{"compound": "gaseous MeCpH", "system": "name: 1-methylcyclopentadiene", "method": "PBE0-D3(BJ)//ωB97X-D3(BJ)", "vertical ionization energy [eV]": 7.99, "adiabatic ionization energy [eV]": 7.75}
{"compound": "gaseous SnMe3(NHtBu)", "system": "name: (tert-butylamido)trimethyltin", "method": "ωB97M-V//ωB97X-D3(BJ)", "remark": "not checked against measurements", "vertical ionization energy [eV]": 7.92, "adiabatic ionization energy [eV]": 7.33}
{"compound": "gaseous InMe2(NEt2)", "system": "name: (diethylamido)dimethylindium", "method": "B2GP-PLYP-D3(BJ)//ωB97X-D3(BJ)", "remark": "not checked against measurements", "vertical ionization energy [eV]": 7.33, "adiabatic ionization energy [eV]": 6.75, "adiabatic electron affinity [eV]": 0.27, "anion vertical detachment energy [eV]": 1.03}
{"compound": "gaseous OsI3", "system": "name: osmium triiodide", "method": "PBE0-D3(BJ)//ωB97X-D3(BJ)", "remark": "not checked against measurements", "vertical ionization energy [eV]": 8.08, "adiabatic ionization energy [eV]": 7.91, "adiabatic electron affinity [eV]": 3.10}
{"compound": "gaseous WH2F4", "system": "name: tetrafluorodihydridotungsten", "method": "B2GP-PLYP-D3(BJ)//ωB97X-D3(BJ)", "remark": "not checked against measurements", "vertical ionization energy [eV]": 11.86, "adiabatic ionization energy (the cation is rearranged) [eV]": 8.74, "vertical electron affinity [eV]": 1.98, "adiabatic electron affinity [eV]": 2.53, "anion vertical detachment energy [eV]": 3.06}
{"compound": "gaseous Nb(NH2)3", "system": "name: triamidoniobium", "method": "ωB97M-V//ωB97X-D3(BJ)", "remark": "not checked against measurements", "vertical ionization energy [eV]": 6.51, "adiabatic ionization energy [eV]": 5.79}
{"compound": "gaseous SnH2(OH)2", "system": "name: dihydridodihydroxotin", "method": "B2GP-PLYP-D3(BJ)//ωB97X-D3(BJ)", "remark": "not checked against measurements", "vertical ionization energy [eV]": 11.12, "adiabatic ionization energy [eV]": 10.20, "adiabatic electron affinity [eV]": 0.15, "anion vertical detachment energy [eV]": 1.64}
{"compound": "gaseous CuCl(py)", "system": "name: chloro(pyridine)copper", "method": "PBE0-D3(BJ)//ωB97X-D3(BJ)", "remark": "not checked against measurements; the double hybrid and the other functionals disagree", "vertical ionization energy [eV]": 8.36, "adiabatic ionization energy [eV]": 8.28}
{"compound": "gaseous Mo(CO)3(PF3)", "system": "name: tricarbonyl(trifluorophosphine)molybdenum", "method": "r2SCAN-D4//ωB97X-D3(BJ)", "remark": "not checked against measurements", "vertical ionization energy [eV]": 8.59, "adiabatic ionization energy [eV]": 8.24, "vertical electron affinity [eV]": 1.63, "adiabatic electron affinity [eV]": 1.99, "anion vertical detachment energy [eV]": 2.14}
{"compound": "gaseous Si(NMe2)2(OEt)", "system": "name: bis(dimethylamido)(ethoxo)silicon", "method": "r2SCAN-D4//ωB97X-D3(BJ)", "remark": "not checked against measurements", "vertical ionization energy [eV]": 6.68, "adiabatic ionization energy [eV]": 5.34, "vertical electron affinity [eV]": 0.17, "adiabatic electron affinity [eV]": 1.00, "anion vertical detachment energy [eV]": 1.59}
{"compound": "gaseous HfF4(NCMe)", "system": "name: (acetonitrile)tetrafluorohafnium", "method": "r2SCAN-D4//ωB97X-D3(BJ)", "remark": "not checked against measurements", "vertical ionization energy [eV]": 11.98, "adiabatic ionization energy (the cation is rearranged) [eV]": 10.80, "adiabatic electron affinity [eV]": 0.90, "anion vertical detachment energy [eV]": 2.87}
{"compound": "gaseous ScS", "system": "name: scandium monosulfide", "method": "PBE0-D3(BJ)//ωB97X-D3(BJ)", "remark": "not checked against measurements", "vertical ionization energy [eV]": 6.64, "adiabatic ionization energy [eV]": 6.63, "vertical electron affinity [eV]": 1.41, "adiabatic electron affinity [eV]": 1.46, "anion vertical detachment energy [eV]": 1.49}
{"compound": "gaseous GaMe2(nBu)", "system": "name: butyldimethylgallium", "method": "B2GP-PLYP-D3(BJ)//ωB97X-D3(BJ)", "vertical ionization energy [eV]": 8.89}
{"compound": "gaseous ZnCpEt", "system": "name: (cyclopentadienyl)(ethyl)zinc", "method": "PBE0-D3(BJ)//ωB97X-D3(BJ)", "remark": "not checked against measurements", "vertical ionization energy [eV]": 8.49, "adiabatic ionization energy (the cation is rearranged) [eV]": 8.04}
{"compound": "gaseous Mo(C6H6)", "system": "name: (benzene)molybdenum", "method": "B2GP-PLYP-D3(BJ)//ωB97X-D3(BJ)", "remark": "not checked against measurements", "vertical ionization energy [eV]": 5.95, "adiabatic ionization energy [eV]": 5.95, "vertical electron affinity [eV]": 0.48, "adiabatic electron affinity [eV]": 0.56, "anion vertical detachment energy [eV]": 0.52}
{"compound": "gaseous 1,4-C6H4F2", "system": "name: 1,4-difluorobenzene", "method": "ωB97M-V//ωB97X-D3(BJ)", "vertical ionization energy [eV]": 9.24, "adiabatic ionization energy [eV]": 8.94}
{"compound": "gaseous Ta(O)Me3", "system": "name: trimethyloxotantalum", "method": "CCSD(T)//ωB97X-D3(BJ)", "remark": "not checked against measurements", "vertical ionization energy [eV]": 10.25, "adiabatic ionization energy [eV]": 9.53, "adiabatic electron affinity [eV]": 0.25, "anion vertical detachment energy [eV]": 0.81}
{"compound": "gaseous MoOF4", "system": "name: tetrafluorooxomolybdenum", "method": "r2SCAN-D4//ωB97X-D3(BJ)", "remark": "not checked against measurements", "vertical ionization energy [eV]": 13.75, "adiabatic ionization energy [eV]": 13.31, "vertical electron affinity [eV]": 2.38, "adiabatic electron affinity [eV]": 3.02, "anion vertical detachment energy [eV]": 3.37}
{"compound": "gaseous Fe(O2CH)", "system": "name: (formato)iron", "method": "CCSD(T)//ωB97X-D3(BJ)", "remark": "not checked against measurements; a ground state's spin is unsure", "vertical ionization energy [eV]": 7.72, "adiabatic ionization energy [eV]": 7.42, "vertical electron affinity [eV]": 0.92, "adiabatic electron affinity [eV]": 1.00}
{"compound": "gaseous PtO", "system": "name: platinum monoxide", "method": "ωB97M-V//ωB97X-D3(BJ)", "remark": "not checked against measurements", "vertical ionization energy [eV]": 9.63}
{"compound": "gaseous TeMe", "system": "name: methyltellurium", "method": "CCSD(T)//ωB97X-D3(BJ)", "remark": "not checked against measurements", "vertical ionization energy [eV]": 8.32, "adiabatic ionization energy [eV]": 8.33, "vertical electron affinity [eV]": 1.64, "adiabatic electron affinity [eV]": 1.67, "anion vertical detachment energy [eV]": 1.68}
{"compound": "gaseous AlH3(NHMe2)", "system": "name: (dimethylamine)trihydridoaluminium", "method": "PBE0-D3(BJ)//ωB97X-D3(BJ)", "remark": "not checked against measurements", "vertical ionization energy [eV]": 9.59, "adiabatic ionization energy [eV]": 8.50}
{"compound": "gaseous CuCp(PF3)", "system": "name: (cyclopentadienyl)(trifluorophosphine)copper", "method": "PBE0-D3(BJ)//ωB97X-D3(BJ)", "remark": "not checked against measurements", "vertical ionization energy [eV]": 8.08, "adiabatic ionization energy [eV]": 7.79, "adiabatic electron affinity [eV]": 0.33, "anion vertical detachment energy [eV]": 3.00}
{"compound": "gaseous TiCl2I", "system": "name: dichloroiodotitanium", "method": "CCSD(T)//ωB97X-D3(BJ)", "remark": "a large triples correction", "vertical ionization energy [eV]": 8.65}